DFT results

## TiCl4 adsorption complex on clean Pd(111), not dissociated, surface concentration 0.95E14 cm-2
vdW-DF2 results
shortest Ti-Pd bond length between adsorbate and surface: 2.42 Å